Simulation summary

acetic acid adsorbed on Cu(100), with half a layer of Cl in fourfold hollows (c(2×2)), coverage 0.99 per nm², intact; r2SCAN+rVV10; shortest nonbonded H···Cl distance between adsorbate H and surface Cl: 2.75 Å; largest C-O bond length change, adsorbed minus free molecule: -0.005 Å; largest C-H bond length change, adsorbed minus free molecule: -0.002 Å; largest O-H bond length change, adsorbed minus free molecule: 0.002 Å